A substitutional W impurity at the Zr site (W(Zr)) in m-zirconia (1 in 8) was studied in GGA-PBEsol (remark: doubtful: differences from other cells or methods may come from unequal k-meshes, smearings or other settings), where its largest spin moment on one atom equals 0.916 μB. Sc3Ni7B2 in C2/m, no. 12 was studied in GGA-PBEsol, where its density of states within about 0.4 eV of the Fermi level equals 0.589 states/eV per atom. Within r²SCAN, a substitutional Hg impurity at the Au site (Hg(Au)) (next to 2 Au, 3 In and 4 Sb) in Au4In3Sb in Pmm2, no. 25 (25% Hg) is found to have a density of states within about 0.4 eV of the Fermi level of 0.360 states/eV per atom. A neutral Cu interstitial in KB2SbO6 in R-3 (40-atom cell) was studied in GGA-PBEsol (remark: doubtful: the moment doesn't fit the electron count, so bands are partly filled on this k-mesh), where its net spin moment of the cell equals 0.532 μB and its largest spin moment on one atom equals 0.044 μB. Within r²SCAN+D3(BJ)-ATM, a substitutional Ta impurity at the Ge site (Ta(Ge)) in chalcopyrite zinc germanium arsenide (25% Ta) is found to have a calculated widest gap near the Fermi level of 0.511 eV and a calculated gap between filled and empty levels of 0.000 eV. When undoped ZnGeAs2 (I-42d) is measured, the band gap is 1.15 eV. A neutral C-site vacancy (V(C)) (next to 6 Ti) in Ti7MoC4 in R3m, no. 160 (24-atom cell, from the pure elements) was studied in GGA-PBEsol, where its defect formation energy equals 2.79 eV. Within WC, Ag2Cr2SiS6 in C2/m, no. 12 (remark: not the ground state) is found to have a largest spin moment on one atom of 2.825 μB. A substitutional P impurity at the O site (P(O)) (site 2 of 2) in GeO2 (germanium dioxide) in I-4, no. 82 (1 in 24) was studied in r²SCAN, where its net spin moment of the cell equals 1 μB and its largest spin moment on one atom equals 0.493 μB. Within GGA-PBEsol, Pt substituting for Au in ZrAu in P4/mmm (1 in 16) is found to have a density of states within about 0.4 eV of the Fermi level of 0.926 states/eV per atom. A substitutional O impurity at the F site (O(F)) (site 3 of 3) in Ruddlesden-Popper K3Ni2F7 (1 in 14) was studied in GGA-PBEsol (remark: not the ground state), where its substitution energy equals 2.32 eV. MgCd3SeTe3 in Pm, no. 6 was studied in GGA-PBEsol, where its mean electron mass equals 0.08 m_e. The (101) surface of Fe2PtPdNi2 in P4/mmm (5.1 Å film) was studied in r²SCAN, where its mean distance to the nearest neighbour equals 2.450 Å, its distance between the film's outermost nuclei equals 4.036 Å and its shortest distance between two atoms equals 2.354 Å. Within r²SCAN, a substitutional Ga impurity at the Cu site (Ga(Cu)) (site 1 of 2) in CuPtF6 in P-1, no. 2 (1 in 6) is found to have a lattice constant a of 4.982 Å, a lattice constant b of 4.947 Å, a lattice constant c of 9.620 Å, a mean distance from the doped site to its 6 nearest neighbours of 1.900 Å and a change in volume per atom of 1.185 %. A (001)-cut slab of Y2GeSb (about 8 Å thick (on the ordered crystal's own axes), with Sc for the outermost Y) was studied in GGA-PBEsol, where its density of states within about 0.2 eV of the Fermi level equals 0.536 states/eV per atom. Within r²SCAN, a substitutional Pb impurity at the Bi site (Pb(Bi)) in LaSc2BiO6 in Pmm2, no. 25 (1 in 4) is found to have a substitution energy of 1.55 eV. Sc4Ni3In in C2/m, no. 12 was studied in HSEsol+SOC, where its calculated band gap equals 0.00 eV. Within HSE, As substituting for S in Be2STe in I-42d (1 in 8) is found to have a calculated widest gap near the Fermi level of 1.912 eV, a calculated gap between filled and empty levels of 0.000 eV and a largest spin moment on one atom of 0.257 μB. KRb3Li4Te4 in I4mm, no. 107 was studied in GGA-PBEsol (remark: doubtful), where its hole mass (harmonic mean over directions) equals 0.756 m_e. chalcopyrite cadmium silicon arsenide was studied in mBEEF, where its mean electron mass equals 0.08 m_e. In2Ga3Al3N8 in Cm, no. 8 was studied in revM11, where its calculated widest gap near the Fermi level equals 8.379 eV and its calculated gap between filled and empty levels equals 8.379 eV. Within BEEF-vdW, a (100)-oriented BaNiRuGe2 surface in I-4m2, no. 119 (8.1 Å film) is found to have a work function of 3.62 eV. Ge substituting for In in ScInMn2O6 in R3 (1 in 4) was studied in PBEsol+DMFT, where its largest lasting moment of a d shell in the paramagnet equals 4.780 μB and its largest instantaneous moment of a d shell equals 4.802 μB. Within HSE, a neutral Se vacancy (next to 4 Mo) in Mo6AgSe8 in R-3 (30-atom cell) is found to have a density of states within about 0.4 eV of the Fermi level of 0.358 states/eV per atom. Within v2-sregTM, a (101)-oriented CaPt2GaSn surface in P4/nmm, no. 129 (7.9 Å film) is found to have a density of states within about 0.2 eV of the Fermi level of 0.505 states/eV per atom. Within vdW-DF2, a nanosheet of Hf2ZrTiS8 in Pm, no. 6 (1 layer) (remark: doubtful: it includes the strain energy of another functional's geometry) is found to have an energy of formation of -1.67 eV/atom. Within GGA-PBEsol, a (001)-oriented CaCoF4 surface in I41/a, no. 88 (10.9 Å film) is found to have a surface energy of 0.51 J/m2. Within GGA-PBEsol, Pt8Zn3 in C2/m, no. 12 is found to have a volume of 14.6 Å³/atom. Within HSE, a neutral Si vacancy (site 1 of 3) in Si5GeSn4 in I-4m2 (30-atom cell) is found to have a calculated gap between filled and empty levels of 0.000 eV. Within PBE0-1/3, a substitutional Ge impurity at the O site (Ge(O)) in ceria (CeO2) in Fm-3m, no. 225 (6.25% Ge) is found to have a calculated gap between filled and empty levels of 2.431 eV. Within r²SCAN, a substitutional Re impurity at the Cu site (Re(Cu)) in PtCu3 in Pm-3m, no. 221 (1 in 24) is found to have a substitution energy of 1.33 eV. a (110)-oriented MgYPt2 surface in P4/mmm, no. 123 (7.3 Å film) was studied in HSE (remark: doubtful), where its density of states within about 0.2 eV of the Fermi level equals 0.250 states/eV per atom. ordered MoAs0.25P0.75 in Pm, no. 6 was studied in optPBE-vdW, where its volume equals 15.4 Å³/atom.